Calculated properties

Crystal	Symmetry	Case	Theory	Remark	Result
Li4MgSi	P-3m1	-	r²SCAN	-	mean surface energy of the equilibrium shape 0.62 J/m²; share of the equilibrium shape on its main form of face 33 %; flatness of the equilibrium shape 1; elongation of the equilibrium shape 1.01; sphericity of the equilibrium shape 0.94; formation energy of a 5 nm particle -0.104 eV per atom
In3PdMg6	P4/mmm	face: (0 0 1)	r2SCAN+rVV10	-	mean surface energy of the equilibrium shape 0.79 J/m²; flatness of the equilibrium shape 1.112; elongation of the equilibrium shape 1; formation energy of a 5 nm particle -0.110 eV per atom; share of the equilibrium shape on {001} 9 %
Zn2Fe3	I4/mmm	-	r²SCAN	-	mean surface energy of the equilibrium shape 1.50 J/m²; share of the equilibrium shape on its main form of face 33 %; flatness of the equilibrium shape 1.407; elongation of the equilibrium shape 1; sphericity of the equilibrium shape 0.90; formation energy of a 5 nm particle 0.198 eV per atom
Zn2SnO4	P4122	-	r²SCAN	-	mean surface energy of the equilibrium shape 1.27 J/m²; share of the equilibrium shape on its main form of face 31 %; flatness of the equilibrium shape 1; elongation of the equilibrium shape 1.09; sphericity of the equilibrium shape 0.933; formation energy of a 5 nm particle -1.611 eV per atom
BeZnO2	Pna2_1	-	r²SCAN	-	mean surface energy of the equilibrium shape 1.47 J/m²; share of the equilibrium shape on its main form of face 22 %; flatness of the equilibrium shape 1.071; formation energy of a 5 nm particle -2.172 eV per atom
MnNdO4	I4_1/amd	-	r²SCAN	-	mean surface energy of the equilibrium shape 0.72 J/m²; share of the equilibrium shape on its main form of face 73 %; flatness of the equilibrium shape 1; elongation of the equilibrium shape 2.14; sphericity of the equilibrium shape 0.81; formation energy of a 5 nm particle -2.501 eV per atom
ScTaN2	P4/mmm	-	r²SCAN	-	mean surface energy of the equilibrium shape 1.466 J/m²; share of the equilibrium shape on its main form of face 69 %; flatness of the equilibrium shape 1; elongation of the equilibrium shape 1.13; formation energy of a 5 nm particle -1.526 eV per atom
In4CdCu	I422	-	r2SCAN+rVV10	with most of the surface rearranged	mean surface energy of the equilibrium shape 0.596 J/m²; flatness of the equilibrium shape 1; elongation of the equilibrium shape 1.1; sphericity of the equilibrium shape 0.96; formation energy of a 5 nm particle 0.143 eV per atom